Computed values

crystal	case	functional	remark	E_VBM − E_VBM(wurtzite), aligned at the anions [eV]	LUMO level relative to the wurtzite phase's LUMO, aligned at the anions [eV]
Mg-Hf codoped zincblende AlN with 25% and 25% of the cations replaced, respectively	cell and ions relaxed to zero stress, single Al24Mg12Hf12N48 SQS cell	HSE06 on r2SCAN+rVV10 geometries	not checked against measurements	0.35	-1.08